Simulation summary

| formula | case | theory | remark | minimum Cl-N distance between adsorbate Cl and surface N [Å] | minimum F-Si distance between adsorbate F and surface Si [Å] |
|---|---|---|---|---|---|
| ClF3 adsorbed on bare β-Si3N4(0001) | coverage 0.67 per nm², reacted: split into Cl (on N) and 3 × F (on Si), 3 Cl-F bonds opened | r2SCAN+rVV10 | the surface is metastable, as it has a lower form | 1.74 | 1.56 |